Computed values

NaSeTeTl in I2_12_12_1, no. 24; DFT-HSE06; calculated smallest direct gap: 1.432 eV
Ag2CdPbS2Se2 in Fmm2, +1.2% shear strain between [100] and [010]; PBEsol+D3; density of states within about 0.2 eV of the Fermi level: 0.166 states/eV per atom
Zn4HgTe5 in R3m; DFT-PBEsol (remark: without LO-TO splitting); top optical phonon: 195 cm-1
YInSSe in R3m; optB88-vdW; hole mass (harmonic mean over directions): 0.306 m_e